{"compound": "CrF₂", "space_group": "P2₁/c", "system": "element: Cr", "method": "PBEsol+U+V (U and V by linear response)", "maximum atomic moment m_max within PBEsol+U+V [μ_B]": 3.12}
{"compound": "Li₂MgGeS₄", "space_group": "Pmn2₁", "method": "PBE", "computed VBM–CBM gap [eV]": 2.62}
{"compound": "KCuCr₂S₄", "space_group": "C2", "method": "a test of r²SCAN's magnetic order (no splitting calculated)", "average altermagnetic spin splitting (HSE06) [eV]": 0.000}
{"compound": "TaNbN", "space_group": "Pca21", "method": "PBEsol", "average volume per atom [A^3/atom]": 13.1}
{"compound": "Rb2MnCl6", "space_group": "Fm-3m", "method": "r²SCAN+U+rVV10", "ΔEf [eV atom⁻¹]": -1.67}
{"compound": "Cs₂ThO₃", "space_group": "C2/m", "method": "r²SCAN+rVV10", "mass per unit volume [g/cm^3]": 6.72, "decomposition energy ΔEd (compound minus competing phases) [meV atom⁻¹]": 23, "atomization energy per atom [eV atom⁻¹]": 5.46, "lab value": "Cs2ThO3 (cubic): density = 6.349 g/cm³ (theoretical (X-ray) density)"}
{"compound": "SrEuPt₂", "space_group": "Cmcm", "method": "r2SCAN", "average volume per atom [A^3/atom]": 25.2}
{"compound": "Fe3PdN", "space_group": "Pm-3m", "system": "double counting: fixed, kelvin: 600", "method": "PBEsol+DMFT at 600 K with a fixed double counting", "magnetic-ion character at the poorer band edge in DMFT, set to 0 if gapless or if a wide band determines the gap [%]": 0.0}
{"compound": "Pb₃Mo₂F₁₂", "space_group": "P6̄", "method": "PBEsol", "net spin moment [Bohr magnetons per atom]": 0.00}
{"compound": "NaBe₄As₃", "space_group": "Cmcm", "method": "PBE", "net spin moment [Bohr magnetons per atom]": 0.00}
{"compound": "BaTi(BO₃)₂", "space_group": "R3̄c", "method": "r²SCAN+rVV10", "net spin moment [Bohr magnetons per atom]": 0.00}
{"compound": "CuMn(TeO3)2", "space_group": "P21/c", "method": "r2SCAN", "ΔEf [eV atom⁻¹]": -1.18}